Calculated properties

formula; space group; system; theory; remark; shear sound speed (polycrystalline) [km/s]; elastic-constant Debye temperature T_D [K]
UPtGa; P-62m, no. 189; -; PBEsol; -; 1.875; 236.2
BaSrCu3O5; C2/m, no. 12; ordering with C2/m symmetry, 100% of pairs unlike; SevenNet-l3i5 (machine-learned potential); -; 2.750; 374.3
MnFe3; Pmma, no. 51; -; MEAM (force field); -; 3.164; 461.0
CrFePt2; C2/m; -; PET-OMat-S (machine-learned potential); -; 2.611; 366.7
TaAg4; C2/m, no. 12; -; PBEsol; -; 1.809; 238.0
HfFe2Pd9; P4/mmm; -; PBEsol; -; 2.612; 356.7
Mo2Ag2NiAl3; P4mm, no. 99; -; HSE06; -; 2.779; 373.1
Mn6Te5S; R32, no. 155; -; PBEsol; not the ground state; 2.030; 247.9
Rb2CaMgSb2; Ima2, no. 46; -; PET-MAD-S 1.6 (machine-learned potential); -; 1.889; 186.8
Li2CdSiS2Se2; C2, no. 5; -; r2SCAN; -; 2.313; 274.3
AgCu2PTe4; Ama2, no. 40; -; PET-OMat-S (machine-learned potential); -; 1.370; 152.4
SrY2Te4; P2/m, no. 10; -; PBEsol; -; 1.989; 200.2
Pt2PdMn3; P3m1; -; PBEsol; not the ground state; 2.392; 331.3
Ag2CuInS4; Ama2, no. 40; -; PET-OMat-S (machine-learned potential); -; 1.525; 182.6
RhPd3; Cmmm, no. 65; -; r2SCAN; -; 2.408; 329.8
ordered PbS0.25Se0.5Te0.25; Cccm, no. 66; -; GFN1-xTB (tight binding); -; 2.291; 255.8
Zr2MnPt9; P4/mmm; -; PBEsol; -; 2.427; 324.1
ZrMn6GaSn5; P-6m2, no. 187; lattice parameters set to ZrMn6GaPb5 values; r2SCAN; -; 2.397; 287.1
RbHSe (rubidium hydroselenide); P21/m, no. 11; -; BEEF-vdW; -; 1.297; 135.9
ordered BaPdSe0.5S1.5; C2, no. 5; -; MACE-MPA-0+D3(BJ) (machine-learned potential); -; 1.790; 203.4
AuCu3-type PuAl3; -; -; PBEsol; -; 3.082; 381.7
Ba3EuTi4O10; I4/mmm, no. 139; -; PBEsol; -; 3.494; 483.0
YAuZn; Pnma; -; PBEsol; -; 1.474; 183.8
SrMnAs; P4/nmm, no. 129; pressure: 4.5 GPa; PBEsol; -; 2.245; 272.2
MgCd2SSe2; Cm, no. 8; -; HSE06; -; 1.972; 220.4
ordered MgSb0.5P1.5; Cmc21, no. 36; -; PBEsol; -; 2.609; 299.2
Ti2RhNiAg2Al2; F222, no. 22; -; PET-OMat-S (machine-learned potential); -; 1.805; 244.3
ZrRuCoGe; P-43m, no. 215; -; MACE-MPA-0 (machine-learned potential); -; 2.542; 348.5
ordered YSc0.5Al0.5N2; C2/m, no. 12; -; r2SCAN; -; 4.680; 670.4
Ag2Li2TiS4; Aem2; -; PET-OMat-S (machine-learned potential); -; 2.059; 246.0
Cu2ZnGeTe4; Ama2; -; MACE-MPA-0 (machine-learned potential); -; 1.772; 193.8
Ba2Cu2Cd2S5; C2/m, no. 12; -; r2SCAN; -; 2.141; 249.7